Calculated properties

Within HSE06, Hg on Hf's site in monoclinic HfO2 (P21/c) (net spin 1 μB at charge -3 and 0 μB at charge -4, in a metastable form at charge -3) (remark: one charge is never the lowest (negative U); it has rearranged away from the named sites; such barriers missed their lab check, and real ones can be far lower) is found to have a classical electron-capture energy barrier from the crossing of the configuration-coordinate curves, initial charge -3 of 0.01 eV and a Marcus-theory energy barrier to electron capture, initial charge -3 of 0.02 eV.